First-principles data

formula & space group & system & method & remark & result \\
\hline
(0001) surface of α-quartz (SiO2) with 9.7 geminal silanol groups per nm² & - & In atom (in C2H6In; bonded to 2 C, and to 2 O of the surface) of the adsorbed product of the step O-H* + InMe3 → O-InMe2* + CH4, coverage 0.70 per nm² & PBEsol ΔSCF on r2SCAN+rVV10 geometries & not checked against measurements; the product may have lower forms & In 3d5/2 CLS w.r.t. In bound to 3 C in gaseous Me3In -0.04 eV \\
W2N & I4_1/amd & freestanding nanowire (growth direction [110], diameter 0.48 nm), 9 atoms per repeat, as W6N3, 300 K, current along the wire & PBEsol + non-self-consistent spin-orbit coupling on rescaled r2SCAN geometries & not checked against measurements; partly reconstructed from the ideal cut; functionals differ widely on its moments & ballistic conductance 1.17 G₀; Sharvin conductance per unit cross section GSh/A 0.511 ×10¹⁵ S/m²; ratio of ballistic conductance per cross-sectional area to that of the bulk 0.579; σ/σ_bulk (same constant τ) 0.349 \\
Re & P6_3/mmc & vacancy-mediated migration of Y, on Re's site, paired with a vacancy of Re & PBEsol on r2SCAN geometries & not checked against measurements; may not be converged with the cell's size & solute–vacancy binding energy (positive = attractive) 1.32 eV \\
the reaction SiF4* → SiF3* + F* on Si-terminated Mo3Si(110) precovered with 14.8 Si per nm² & - & 1.35 nm² cell & optB88-vdW//rev-vdW-DF2 & the same calculation in rev-vdW-DF2 missed its lab check on clean surfaces' barriers; the layer has a lower arrangement that the search missed & activation energy from the adsorbed reactant 1.03 eV; ETS − E(gas-phase reactant) 0.69 eV; ΔETS relative to the clean surface (gas-phase reference for both) 0.32 eV \\
clean Cu2O(111) & - & etch step COF2(g) → COF (on 1 Cu and 1 O) + F (on 2 Cu), with the surface's Cu-Cu formed, and Cu-Cu, Cu-Cu, Cu-O and Cu-O parted (COF2 breaking its C-F bond), 1.24 nm² cell & r2SCAN+rVV10 & the reference surface relaxed to a lower form; the saddle covers only a later part of the step; the surface is metastable, as it has a lower form & fluorine-carbon distance in the transition-state geometry, for the bond that breaks 1.48 angstrom; lower bound on the barrier's imaginary frequency along the reaction coordinate at the transition state 78 cm^-1 \\
α-Al2O3 & R-3c & complex formed by a Ca-for-Al substitution and a Si-for-Al substitution, charge +1, spin 1/2, about C1 symmetry, nucleus: Al with 6 O at 1.80 to 2.18 Å, 2.18 Å from the atom with the most spin & r2SCAN on HSE06 geometries & the isotropic part lacks core polarization & ²⁷Al isotropic hyperfine coupling constant -18.2 MHz; ²⁷Al anisotropic hyperfine constant b (A∥ = a + 2b) 0.32 MHz \\
wz-AlN:Ca,Zr with 8.33% Ca and 8.33% Zr as percentages of all cation sites & - & (0001) film at +1% biaxial strain, one quasi-random Al40Ca4Zr4N48 cell, uniform polarization reversal through the layered hexagonal structure & r2SCAN+rVV10 & not checked against measurements & energy barrier to polarisation reversal, ΔEb 297.6 meV per formula unit; energy offset of the reversed-polarization state from the starting state, without dopant migration 13.0 meV per formula unit; switched charge density along c divided by two (Ps) 116.6 μC/cm2 \\
AlN & - & complex formed by a Ge-for-Al substitution and a Li-for-Al substitution, in its lowest form at each charge & HSE06 & not checked against measurements & defect level E(0/-1) − Ev, hydrostatic strain with ΔV/V₀ = -1.5% 1.348 eV; defect level E(0/-1) − Ev, hydrostatic strain with ΔV/V₀ = +1.5% 1.360 eV; CTL (0/-1) referenced to the valence band edge, -2% in-plane biaxial strain on (001) 1.465 eV; CTL (0/-1) referenced to the valence band edge, +2% in-plane biaxial strain on (001) 1.209 eV; defect level E(0/-1) − Ev in the most stable orientation, uniaxially stressed along [100] to -1% strain 1.381 eV; defect level E(0/-1) − Ev in the most stable orientation, uniaxially stressed along [100] to +1% strain 1.328 eV \\